Relaxed structures from a DFT study of interstitial H near the interface of Al2SiO5 on GaN(0001)

They can include metastable forms and reference structures, such as a clean host or a free molecule. Learned potentials proposed many of the starting structures, and made any amorphous part.

A periodic cell (Al30Ga75H5N75O76Si15, charge +1), relaxed in r2SCAN:
276
Lattice="11.4785 0 0 -0.4415 11.47 0 0.5053 -0.5656 23.5528" pbc="T T T"
N 3.583 0.93 0.027
N 7.235 8.617 0.04
N 0.988 10.137 0.035
N 0.467 1.669 0.065
N 2.7 3.969 0.079
N 8.075 5.555 0.072
N 10.282 7.847 0.055
N 9.377 10.874 0.073
Ga 8.452 0.72 0.505
Ga 5.38 1.499 0.491
Ga 3.637 7.543 0.533
Ga 7.569 3.74 0.558
Ga 4.511 4.522 0.575
Ga 1.417 5.299 0.627
Ga 9.876 6.008 0.61
Ga 6.7 6.833 0.625
Ga 5.843 9.838 0.562
Ga 2.81 10.561 0.592
Ga 2.244 2.199 0.692
Ga 10.687 3.007 0.659
Ga 0.583 8.332 0.653
Ga 8.938 9.082 0.723
Ga -0.335 11.382 0.72
N 8.466 0.686 2.482
N 5.395 1.446 2.472
N 7.594 3.739 2.519
N 4.511 4.496 2.545
N 3.614 7.56 2.527
N 5.843 9.881 2.526
N 2.29 2.193 2.615
N 10.685 2.979 2.6
N 1.424 5.292 2.578
N 9.824 6.037 2.567
N 6.723 6.81 2.578
N 0.559 8.33 2.586
N 8.945 9.099 2.638
N 2.753 10.618 2.553
N -0.351 11.378 2.637
Ga 6.71 0.187 3.171
Ga 3.643 0.925 3.196
Ga 8.905 2.465 3.182
Ga 5.829 3.226 3.168
Ga 2.75 3.998 3.194
Ga 11.14 4.767 3.22
Ga 8.045 5.524 3.184
Ga 4.945 6.286 3.167
Ga 1.881 7.06 3.23
Ga 10.272 7.812 3.232
Ga 7.154 8.593 3.205
Ga 4.076 9.339 3.175
Ga 0.999 10.112 3.236
Ga 9.346 10.896 3.229
Ga 0.526 1.699 3.253
N 6.716 0.178 5.134
N 8.917 2.456 5.142
N 5.83 3.223 5.13
N 8.045 5.517 5.142
N 4.944 6.281 5.125
N 4.068 9.345 5.14
N 3.63 0.927 5.157
N 0.533 1.691 5.2
N 2.74 3.985 5.154
N 11.138 4.754 5.167
N 1.864 7.055 5.177
N 10.264 7.821 5.18
N 7.153 8.588 5.158
N 0.981 10.115 5.185
N 9.357 10.889 5.177
Ga 11.567 -0.094 5.831
Ga 8.473 0.683 5.807
Ga 5.391 1.447 5.787
Ga 2.307 2.205 5.808
Ga 10.681 2.972 5.794
Ga 7.594 3.733 5.775
Ga 4.507 4.504 5.774
Ga 1.428 5.264 5.796
Ga 9.811 6.031 5.784
Ga 6.704 6.79 5.763
Ga 3.641 7.557 5.786
Ga 0.551 8.334 5.826
Ga 8.923 9.094 5.794
Ga 5.826 9.863 5.785
Ga 2.75 10.613 5.812
N 5.383 1.447 7.744
N 7.595 3.728 7.736
N 4.498 4.5 7.731
N 1.427 5.261 7.748
N 9.819 6.03 7.733
N 6.697 6.781 7.714
N 3.642 7.545 7.731
N 8.929 9.086 7.749
N 5.822 9.859 7.742
N 11.557 -0.102 7.801
N 8.48 0.677 7.769
N 2.296 2.196 7.78
N 10.687 2.968 7.752
N 0.562 8.344 7.784
N 2.738 10.606 7.779
Ga 8.04 5.53 8.327
Ga 7.152 8.561 8.343
Ga 6.704 0.173 8.374
Ga 3.629 0.915 8.398
Ga 0.518 1.689 8.399
Ga 8.926 2.467 8.385
Ga 5.816 3.239 8.368
Ga 2.747 3.993 8.394
Ga 11.142 4.753 8.364
Ga 4.941 6.271 8.404
Ga 1.89 7.044 8.382
Ga 10.266 7.815 8.369
Ga 4.062 9.31 8.4
Ga 9.341 10.857 8.43
Ga 0.979 10.127 8.461
N 6.69 0.185 10.338
N 5.808 3.249 10.322
N 11.153 4.75 10.324
N 8.054 5.547 10.267
N 1.902 7.037 10.318
N 10.298 7.806 10.316
N 7.142 8.546 10.27
N 4.058 9.277 10.344
N 3.623 0.906 10.368
N 0.497 1.684 10.373
N 8.935 2.482 10.36
N 2.737 3.988 10.371
N 4.935 6.247 10.37
N 9.299 10.849 10.421
N 0.963 10.156 10.487
Ga 5.374 1.459 10.936
Ga 2.284 2.192 10.901
Ga 7.585 3.79 10.868
Ga 9.816 6.035 10.872
Ga 6.701 6.784 10.925
Ga 0.583 8.301 10.926
Ga 5.828 9.83 10.874
Ga 8.434 0.707 10.969
Ga 10.694 2.998 10.983
Ga 1.429 5.287 10.95
Ga 8.889 9.004 11.004
Ga 11.477 -0.072 11.055
Ga 4.494 4.497 11.053
Ga 3.641 7.516 11.115
Ga 2.805 10.575 11.055
H 8.928 8.643 12.488
O 7.54 3.847 12.726
O 9.764 5.684 12.733
O 6.79 6.473 12.743
O 1.003 8.118 12.733
O 5.996 9.748 12.664
O 5.426 1.778 12.805
O 2.242 2.057 12.774
O 3.371 10.425 12.799
O 11.057 0.4 12.917
O 8.264 1.045 12.861
O 11.093 3.162 12.898
O 4.181 4.164 12.927
O 1.199 5.44 12.858
O 3.599 7.109 12.916
Al 7.061 2.276 13.416
Al 0.612 1.787 13.525
Al 11.143 4.845 13.477
Al 8.147 5.459 13.529
Al 3.855 2.172 13.656
Al 2.148 6.676 13.761
Al 9.499 0.227 13.9
Si 0.562 8.809 14.128
Si 6.49 10.066 14.106
O 8.142 10.121 14.059
O 1.315 10.22 14.297
Si 2.883 10.715 14.282
Al 6.307 7.099 14.376
O 10.499 8.89 14.355
Si 4.26 4.764 14.45
O 3.5 0.781 14.668
O 8.084 7.106 14.659
O 8.68 4.528 14.934
O 5.521 5.629 14.895
Al 8.889 8.651 14.856
O 6.373 -0.3 15.123
O 6.95 2.413 15.087
O 2.938 5.537 15.096
O 1.148 7.558 15.072
O 5.973 8.734 15.058
O 0.812 1.76 15.203
O 4.027 3.246 15.15
O 11.187 5.25 15.254
O 9.696 0.82 15.474
O 3.512 9.978 15.684
Si 9.761 4.777 16.029
Al 5.327 10.054 16.345
Al 0.113 6.777 16.442
O 8.837 9.293 16.422
Al 1.081 0.815 16.559
Si 6.679 2.521 16.61
Al 3.471 2.567 16.816
O 10.115 3.38 16.835
O 0.828 10.565 16.763
Al 9.483 1.41 17.037
O 5.198 1.806 17.042
O 1.821 3.543 16.982
Al 2.823 5.164 16.96
O 9.738 6.134 16.966
O 6.673 3.976 17.244
Al 2.736 10.646 17.224
O 2.726 0.983 17.285
H 5.188 0.892 17.415
O 1.487 6.229 17.427
O 11.238 8.181 17.415
O 7.731 1.601 17.501
Al 0.252 3.249 17.669
O 3.92 6.705 17.667
O 6.646 9.873 17.711
O 4.018 4.033 17.758
O 6.747 6.832 17.753
Si 8.297 9.647 17.846
O 11.335 1.398 17.858
Si 0.468 9.475 17.935
O 4.415 10.745 17.873
O 2.11 9.135 18.174
O 9.37 -0.277 18.268
Al 8.474 6.704 18.252
Si 5.346 6.941 18.531
Al 2.432 7.389 18.46
Al 5.588 4.134 18.602
O 8.608 8.398 18.823
O 11.334 4.094 19.13
O 11.321 10.278 19.147
O 4.969 8.361 19.247
Al 5.525 10.096 19.157
Al 10.771 0.188 19.255
O 9.192 2.505 19.344
O 8.832 5.263 19.261
Al 7.549 1.735 19.371
O 6.21 2.834 19.621
Si 9.779 4.045 19.63
O 5.395 5.632 19.552
O 7.068 0.067 19.882
O 2.066 6.976 20.047
O 10.687 0.903 20.914
O 5.324 10.062 21.04
O 1.742 -0.367 21.302
O 7.679 1.954 21.299
O 1.424 2.571 21.301
O 10.124 3.765 21.257
O 2.333 4.735 21.299
O 9.373 7.301 21.302
O 6.35 7.525 21.329
O 8.016 9.867 21.293
O 4.613 2.612 21.392
O 0.256 6.014 21.447
O 0.219 8.651 21.436
O 2.917 9.051 21.351
Si 6.242 2.94 21.506
O 6.696 4.485 21.484
Al 5.677 5.895 21.517
Si 2.433 6.363 21.489
O 4.059 6.701 21.49
Al 4.6 8.468 21.525
Si 6.736 10.818 21.454
Al 9.445 2.115 21.58
Al 0.462 4.232 21.57
Al 7.927 8.154 21.7
Al 0.841 0.998 21.767
Al 3.056 3.212 21.787
Si 10.864 7.313 21.848
Si 1.508 9.594 21.813
H 4.034 0.362 22.559
H 8.54 5.002 22.604
H 9.895 10.233 22.607
N 7.173 -0.334 23.23
N 6.321 2.693 23.397
N 2.314 6.526 23.359
N 9.461 1.931 23.451
N 11.689 4.169 23.507
N 5.478 5.726 23.521
N 4.626 8.751 23.484

A periodic cell (Al30Ga75H5N75O76Si15, charge +1), relaxed in r2SCAN:
276
Lattice="11.4785 0 0 -0.4415 11.47 0 0.5053 -0.5656 23.5528" pbc="T T T"
N 3.593 0.918 0.037
N 7.239 8.592 0.037
N 0.999 10.13 0.027
N 0.459 1.658 0.053
N 5.799 3.269 0.059
N 2.713 3.948 0.066
N 8.065 5.545 0.099
N 10.29 7.836 0.057
N 9.381 10.864 0.073
Ga 8.462 0.71 0.516
Ga 3.633 7.532 0.52
Ga 5.379 1.438 0.574
Ga 10.677 2.999 0.634
Ga 7.623 3.742 0.649
Ga 1.409 5.287 0.608
Ga 9.885 5.998 0.609
Ga 6.688 6.825 0.634
Ga 0.595 8.321 0.648
Ga 5.846 9.81 0.564
Ga 2.819 10.537 0.588
Ga 2.235 2.18 0.692
Ga 4.456 4.565 0.69
Ga 8.939 9.069 0.72
Ga -0.329 11.368 0.714
N 8.473 0.682 2.488
N 5.399 1.434 2.517
N 3.62 7.556 2.52
N 5.849 9.873 2.524
N 2.761 10.611 2.547
N 2.293 2.187 2.61
N 10.686 2.973 2.579
N 7.606 3.737 2.571
N 4.5 4.503 2.609
N 1.428 5.285 2.562
N 9.829 6.033 2.563
N 6.72 6.803 2.586
N 0.568 8.325 2.579
N 8.95 9.091 2.633
N -0.342 11.37 2.628
Ga 6.724 0.17 3.19
Ga 3.635 0.912 3.212
Ga 0.526 1.693 3.247
Ga 8.923 2.453 3.2
Ga 5.832 3.224 3.196
Ga 2.732 3.989 3.221
Ga 11.144 4.76 3.212
Ga 8.054 5.536 3.205
Ga 4.946 6.303 3.203
Ga 1.888 7.053 3.226
Ga 10.282 7.811 3.229
Ga 7.16 8.589 3.21
Ga 4.08 9.333 3.179
Ga 1.008 10.106 3.235
Ga 9.357 10.886 3.228
N 6.727 0.175 5.141
N 8.931 2.457 5.143
N 5.837 3.228 5.139
N 4.95 6.294 5.147
N 4.076 9.348 5.139
N 3.633 0.926 5.16
N 0.541 1.69 5.189
N 2.741 3.985 5.165
N 11.148 4.755 5.154
N 8.054 5.527 5.15
N 1.874 7.058 5.171
N 10.275 7.825 5.173
N 7.162 8.592 5.157
N 0.995 10.117 5.179
N 9.371 10.885 5.169
Ga 11.58 -0.095 5.83
Ga 8.492 0.682 5.802
Ga 5.396 1.449 5.784
Ga 2.311 2.203 5.817
Ga 10.696 2.974 5.792
Ga 7.606 3.736 5.773
Ga 4.511 4.51 5.78
Ga 1.432 5.273 5.8
Ga 9.826 6.036 5.781
Ga 6.715 6.802 5.779
Ga 3.643 7.57 5.804
Ga 0.562 8.339 5.826
Ga 8.932 9.094 5.797
Ga 5.832 9.859 5.797
Ga 2.76 10.613 5.824
N 8.506 0.683 7.746
N 5.389 1.46 7.725
N 10.704 2.975 7.736
N 7.609 3.733 7.72
N 4.506 4.513 7.726
N 1.438 5.278 7.742
N 9.839 6.038 7.72
N 6.711 6.798 7.722
N 3.647 7.569 7.746
N 8.937 9.089 7.747
N 5.828 9.864 7.748
N 11.574 -0.098 7.793
N 2.308 2.201 7.779
N 0.575 8.358 7.778
N 2.755 10.614 7.785
Ga 6.723 0.193 8.341
Ga 8.059 5.535 8.308
Ga 3.647 0.923 8.406
Ga 0.527 1.694 8.395
Ga 8.944 2.473 8.372
Ga 5.829 3.248 8.354
Ga 2.752 4.004 8.386
Ga 11.156 4.758 8.359
Ga 4.948 6.286 8.395
Ga 1.893 7.059 8.394
Ga 10.284 7.823 8.365
Ga 7.162 8.58 8.365
Ga 4.071 9.33 8.441
Ga 9.358 10.861 8.424
Ga 0.999 10.137 8.473
N 8.08 5.551 10.232
N 6.722 0.224 10.26
N 8.956 2.491 10.33
N 5.824 3.268 10.298
N 11.169 4.752 10.306
N 4.944 6.269 10.348
N 1.903 7.056 10.327
N 10.321 7.813 10.303
N 7.151 8.57 10.304
N 3.651 0.923 10.37
N 0.509 1.692 10.358
N 2.739 4.005 10.35
N 4.069 9.307 10.402
N 9.32 10.848 10.402
N 0.993 10.175 10.488
Ga 7.606 3.797 10.844
Ga 8.453 0.709 10.945
Ga 5.419 1.468 10.92
Ga 2.294 2.205 10.874
Ga 9.838 6.04 10.851
Ga 6.723 6.779 10.884
Ga 0.594 8.328 10.948
Ga 5.854 9.885 10.894
Ga 11.496 -0.067 11.041
Ga 10.705 3.005 10.979
Ga 4.505 4.515 11.007
Ga 1.432 5.3 10.951
Ga 8.92 9.012 11.008
Ga 3.646 7.521 11.115
Ga 2.822 10.614 11.125
H 9.032 8.622 12.482
O 5.993 10.357 12.604
O 2.261 2.06 12.743
O 7.585 3.832 12.694
O 9.791 5.672 12.695
O 6.834 6.402 12.67
O 8.373 1.074 12.809
O 5.484 1.818 12.786
O 1.16 5.48 12.844
O 1.007 8.234 12.763
O 11.107 0.363 12.893
O 11.119 3.155 12.889
O 4.159 4.189 12.858
O 3.573 7.074 12.898
O 3.296 10.638 12.911
Al 7.148 2.255 13.387
Al 0.629 1.767 13.51
Al 3.896 2.26 13.542
Al 11.133 4.834 13.491
Al 8.192 5.437 13.494
Al 2.127 6.683 13.763
Al 9.526 0.171 13.861
O 8.152 10.086 13.981
Si 6.466 10.077 14.078
Si 0.579 8.865 14.195
Al 6.357 7.06 14.268
Si 4.269 4.805 14.388
Si 2.88 10.883 14.43
O 10.515 8.932 14.467
O 1.37 10.237 14.498
O 8.135 7.05 14.596
O 5.935 8.66 14.614
O 3.509 0.999 14.761
O 5.524 5.649 14.84
Al 8.855 8.639 14.822
O 8.733 4.511 14.89
O 4.18 3.273 15.038
O 2.886 5.456 15.044
O 7.251 2.353 15.06
O 1.161 7.561 15.074
O 6.521 -0.292 15.16
O 0.827 1.683 15.172
O 11.164 5.279 15.264
O 9.746 0.732 15.447
O 3.579 10.334 15.867
Si 9.737 4.793 16.046
Al 0.084 6.794 16.412
O 8.6 9.207 16.404
Al 3.8 2.238 16.497
Si 6.767 2.429 16.532
Al 5.219 11.055 16.644
Al 1.116 0.987 16.665
O 5.418 1.479 16.755
Al 2.587 4.912 16.838
O 10.012 3.438 16.938
Al 9.492 1.258 17.009
O 1.506 3.517 16.996
O 9.688 6.156 16.976
O 0.789 10.707 16.957
O 6.64 3.905 17.132
O 2.767 1.054 17.336
O 11.173 8.222 17.343
O 1.451 6.191 17.381
Al 2.672 10.689 17.423
O 3.918 3.845 17.514
O 7.819 1.625 17.557
O 3.922 6.71 17.653
O 6.705 6.818 17.73
Al 11.544 3.285 17.837
Si 8.149 9.683 17.82
O 6.539 10.127 17.768
O 11.242 1.422 17.942
Si 0.409 9.473 17.965
O 9.374 -0.303 18.21
Al 8.419 6.767 18.22
O 2.036 9.079 18.175
O 4.24 10.838 18.234
Al 5.441 4.16 18.345
Al 2.422 7.326 18.392
Si 5.308 6.936 18.508
O 8.454 8.458 18.839
O 5.881 2.63 19.23
Al 5.453 10.067 19.229
O 11.229 10.179 19.232
Al 10.729 0.124 19.277
O 11.241 4.115 19.34
O 8.754 5.364 19.307
O 4.995 8.317 19.339
Al 7.445 1.748 19.382
O 5.342 5.549 19.47
O 9.022 2.616 19.573
Si 9.65 4.153 19.771
H 5.204 2.368 19.903
O 7.131 0.092 19.989
O 2.076 6.952 20.003
O 10.633 0.928 20.906
O 5.35 10.039 21.09
O 1.722 -0.372 21.293
O 1.431 2.543 21.282
O 2.35 4.699 21.264
O 9.403 7.27 21.299
O 6.372 7.447 21.328
O 2.927 9.053 21.334
O 7.498 2.025 21.352
O 4.688 2.555 21.4
O 10.016 3.863 21.388
O 6.612 4.409 21.439
O 0.235 8.641 21.444
O 8.036 9.828 21.354
Al 9.35 2.164 21.537
Al 0.439 4.217 21.5
Al 5.639 5.856 21.474
O 0.328 6.027 21.464
Si 2.397 6.337 21.453
O 4.041 6.668 21.473
Al 4.602 8.427 21.48
Si 6.76 10.784 21.497
Al 7.939 8.104 21.689
Al 0.802 0.986 21.754
Al 3.059 3.186 21.784
Si 1.519 9.591 21.802
Si 6.238 2.941 21.911
Si 10.889 7.307 21.856
H 4.07 0.339 22.569
H 8.561 4.973 22.632
H 9.884 10.221 22.607
N 7.18 -0.337 23.263
N 2.318 6.507 23.348
N 9.426 1.925 23.427
N 11.691 4.155 23.478
N 5.472 5.697 23.517
N 4.633 8.729 23.468

A periodic cell (Al30Ga75H5N75O76Si15, charge -1), relaxed in r2SCAN:
276
Lattice="11.4785 0 0 -0.4415 11.47 0 0.5053 -0.5656 23.5528" pbc="T T T"
N 3.605 0.936 0.017
N 0.48 1.665 0.047
N 2.704 3.967 0.027
N 7.252 8.628 0.035
N 1.009 10.143 0.024
N 8.093 5.57 0.078
N 10.296 7.855 0.056
N 9.393 10.883 0.067
Ga 8.469 0.737 0.488
Ga 5.399 1.516 0.492
Ga 3.647 7.546 0.512
Ga 5.854 9.847 0.546
Ga 10.702 3.01 0.631
Ga 7.598 3.749 0.551
Ga 4.511 4.521 0.551
Ga 1.438 5.293 0.597
Ga 9.893 6.017 0.605
Ga 6.708 6.843 0.608
Ga 0.602 8.337 0.636
Ga 2.833 10.565 0.569
Ga 2.257 2.21 0.657
Ga 8.95 9.092 0.711
Ga -0.316 11.385 0.704
N 8.483 0.701 2.472
N 5.407 1.459 2.473
N 7.615 3.754 2.517
N 4.518 4.51 2.533
N 3.626 7.574 2.516
N 5.856 9.894 2.516
N 2.768 10.631 2.537
N 2.304 2.205 2.59
N 10.702 2.989 2.581
N 1.441 5.303 2.558
N 9.839 6.052 2.563
N 6.735 6.824 2.568
N 0.575 8.343 2.573
N 8.96 9.113 2.629
N -0.334 11.388 2.623
Ga 5.843 3.245 3.147
Ga 4.955 6.3 3.15
Ga 6.725 0.2 3.157
Ga 3.654 0.938 3.178
Ga 0.543 1.712 3.232
Ga 8.925 2.479 3.167
Ga 2.762 4.008 3.177
Ga 11.158 4.777 3.197
Ga 8.058 5.541 3.171
Ga 1.896 7.07 3.212
Ga 10.287 7.829 3.219
Ga 7.166 8.607 3.189
Ga 4.089 9.352 3.159
Ga 1.017 10.125 3.22
Ga 9.362 10.911 3.213
N 6.73 0.198 5.12
N 3.64 0.945 5.139
N 8.936 2.477 5.124
N 5.843 3.245 5.11
N 2.752 4.001 5.138
N 11.154 4.771 5.145
N 8.056 5.54 5.129
N 4.957 6.305 5.113
N 7.166 8.609 5.143
N 4.081 9.366 5.125
N 0.549 1.709 5.181
N 1.877 7.074 5.159
N 10.277 7.843 5.166
N 0.998 10.134 5.17
N 9.374 10.907 5.159
Ga 11.584 -0.075 5.818
Ga 8.492 0.705 5.786
Ga 5.399 1.469 5.766
Ga 2.321 2.222 5.799
Ga 10.699 2.99 5.78
Ga 7.607 3.751 5.753
Ga 4.519 4.526 5.757
Ga 1.441 5.284 5.78
Ga 9.827 6.048 5.762
Ga 6.717 6.816 5.754
Ga 3.651 7.582 5.775
Ga 0.566 8.354 5.813
Ga 8.933 9.115 5.782
Ga 5.839 9.882 5.775
Ga 2.765 10.634 5.805
N 8.502 0.705 7.735
N 5.385 1.476 7.714
N 10.705 2.99 7.733
N 7.608 3.746 7.706
N 4.509 4.53 7.709
N 1.44 5.289 7.725
N 9.835 6.048 7.703
N 6.713 6.817 7.705
N 3.647 7.582 7.718
N 8.934 9.115 7.734
N 5.834 9.887 7.727
N 11.573 -0.077 7.783
N 2.313 2.216 7.766
N 0.571 8.371 7.765
N 2.754 10.631 7.769
Ga 6.721 0.214 8.34
Ga 5.827 3.264 8.347
Ga 8.056 5.547 8.298
Ga 10.271 7.836 8.342
Ga 3.644 0.936 8.408
Ga 0.535 1.712 8.395
Ga 8.941 2.49 8.372
Ga 2.756 4.019 8.379
Ga 11.159 4.776 8.353
Ga 4.948 6.305 8.383
Ga 1.896 7.071 8.377
Ga 7.161 8.601 8.355
Ga 4.079 9.342 8.409
Ga 9.355 10.887 8.419
Ga 0.995 10.153 8.457
N 8.073 5.558 10.223
N 6.713 0.248 10.262
N 8.951 2.508 10.334
N 5.816 3.282 10.287
N 2.742 4.022 10.335
N 11.171 4.772 10.304
N 4.938 6.3 10.333
N 1.894 7.07 10.306
N 10.288 7.823 10.271
N 7.151 8.595 10.296
N 3.637 0.924 10.381
N 0.518 1.709 10.36
N 4.082 9.315 10.352
N 9.315 10.883 10.397
N 0.979 10.185 10.464
Ga 5.4 1.49 10.934
Ga 2.305 2.232 10.907
Ga 7.592 3.807 10.854
Ga 9.828 6.053 10.851
Ga 6.719 6.799 10.871
Ga 0.562 8.335 10.908
Ga 5.845 9.906 10.9
Ga 8.439 0.733 10.97
Ga 10.707 3.019 10.974
Ga 4.508 4.544 11.011
Ga 1.442 5.316 10.959
Ga 8.917 9.04 10.999
Ga 11.495 -0.048 11.05
Ga 3.63 7.553 11.113
Ga 2.817 10.589 11.103
H 9.07 8.729 12.486
O 6.031 10.389 12.607
O 7.544 3.838 12.704
O 9.786 5.673 12.695
O 6.864 6.439 12.653
O 0.79 8.158 12.701
O 8.349 1.104 12.844
O 5.444 1.823 12.786
O 2.252 2.13 12.767
O 4.18 4.329 12.82
O 3.302 10.28 12.847
O 11.097 0.381 12.909
O 11.101 3.155 12.876
O 1.192 5.436 12.862
O 3.52 7.167 12.894
Al 7.087 2.271 13.432
Al 0.635 1.793 13.525
Al 11.133 4.828 13.484
Al 8.183 5.43 13.512
Al 3.878 2.147 13.695
Al 2.212 6.558 13.832
Al 9.508 0.191 13.89
O 8.136 10.102 14.042
Si 6.444 10.102 14.104
Si 0.507 8.746 14.16
Al 6.356 7.059 14.258
Si 2.856 10.669 14.338
Si 4.37 4.711 14.397
O 1.307 10.123 14.397
O 3.415 0.753 14.572
O 8.122 7.021 14.622
O 5.947 8.662 14.601
O 10.476 8.807 14.573
O 8.776 4.433 14.846
O 5.599 5.621 14.827
Al 8.806 8.623 14.885
O 4.27 3.232 15.025
O 1.157 7.47 15.043
O 7.082 2.341 15.11
O 3.001 5.434 15.086
O 6.43 -0.281 15.177
O 0.758 1.762 15.206
O 11.201 5.187 15.274
O 9.745 0.714 15.485
O 3.527 10.167 15.813
Si 9.753 4.699 16.031
Al 0.11 6.687 16.412
Al 1.005 0.727 16.511
O 8.585 9.199 16.461
Si 6.599 2.425 16.597
Al 5.549 -0.349 16.662
O 0.597 10.463 16.787
O 10.111 3.318 16.86
Al 2.817 4.942 16.901
O 9.662 6.053 16.946
Al 9.464 1.35 17.016
O 5.267 1.509 16.998
O 1.846 3.384 17.209
O 6.675 3.897 17.213
O 2.593 0.787 17.28
Al 2.615 10.518 17.343
O 1.504 6.097 17.36
O 7.759 1.602 17.53
O 11.136 8.017 17.453
Al 3.443 2.303 17.723
O 4.105 4.015 17.738
O 3.926 6.708 17.697
O 6.71 6.811 17.732
Al 11.699 3.163 17.76
O 6.504 10.133 17.781
O 11.284 1.335 17.889
Si 0.318 9.357 17.941
Si 8.107 9.694 17.867
O 1.962 9 18.146
Al 8.433 6.74 18.219
O 4.152 10.737 18.197
O 9.334 -0.296 18.258
Al 2.391 7.273 18.407
Si 5.329 6.958 18.54
Al 5.653 4.171 18.584
O 8.426 8.44 18.862
Al 10.743 0.105 19.248
O 11.29 4.105 19.163
Al 5.414 10.106 19.232
O 11.209 10.131 19.198
H 3.343 2.149 19.333
O 8.808 5.326 19.291
Al 7.523 1.742 19.365
O 5.003 8.338 19.361
O 9.15 2.552 19.46
O 5.434 5.642 19.572
O 6.238 2.89 19.651
Si 9.739 4.101 19.674
O 7.045 0.107 19.953
O 2.069 6.949 20.029
O 10.677 0.881 20.893
O 5.33 10.07 21.11
O 1.736 -0.376 21.282
O 1.379 2.578 21.317
O 10.11 3.816 21.3
O 2.333 4.722 21.282
O 9.392 7.327 21.299
O 2.933 9.037 21.341
O 8.03 9.898 21.327
O 7.669 1.953 21.353
O 6.37 7.516 21.369
O 0.245 8.641 21.445
Al 9.441 2.135 21.52
O 4.674 2.617 21.474
Si 6.282 2.957 21.522
O 6.75 4.5 21.523
Al 5.7 5.887 21.499
O 0.261 6.014 21.452
Si 2.447 6.348 21.468
O 4.07 6.679 21.49
Al 4.626 8.443 21.479
Si 6.741 10.843 21.476
Al 0.459 4.231 21.564
Al 0.827 0.988 21.741
Al 3.067 3.176 21.688
Al 7.941 8.176 21.677
Si 10.879 7.315 21.849
Si 1.529 9.591 21.797
H 4.075 0.374 22.548
H 8.558 5.008 22.611
H 9.903 10.242 22.601
N 7.187 -0.325 23.258
N 2.324 6.525 23.346
N 9.483 1.94 23.423
N 6.352 2.711 23.436
N 11.7 4.179 23.509
N 5.487 5.726 23.522
N 4.638 8.746 23.476
